DFT results

clean RuO2(110), ordered monolayer of the phosphonic acid C8H19O3P (R-PO(OH)2 → RPO3H* + H*, R = octyl, H* on a surface anion), 5.1 molecules per nm², 2 per cell | r²SCAN+rVV10 on rev-vdW-DF2 geometries (remark: not checked against measurements; r2SCAN+rVV10's magnetism here may be an artefact) | bare-substrate work function 5.61 eV